When barium squarate in I4/mcm is calculated with r²SCAN, the elastic constant (C11) is 61.5 GPa, the elastic constant (C12) is 41.1 GPa, the elastic constant (C13) is 48.0 GPa, the elastic constant (C33) is 104 GPa, the elastic constant (C44) is 25.1 GPa and the elastic constant (C66) is 24.3 GPa.
We ran r²SCAN on intermetallic Fe4NiPt3 in C2/m and found that its elastic constant (C46) is -12.9 GPa.
When Ba2Cu2O5 in Pna21 is calculated with r²SCAN, the elastic constant (C11) is 47.1 GPa, the elastic constant (C12) is 22.9 GPa, the elastic constant (C13) is 49.5 GPa, the elastic constant (C22) is 65.6 GPa, the elastic constant (C23) is 43.3 GPa and the elastic constant (C33) is 126 GPa.
We ran r²SCAN on TaNiGe in Pnma and found that its elastic constant (C44) is 122 GPa, its elastic constant (C55) is 66.8 GPa and its elastic constant (C66) is 93.1 GPa.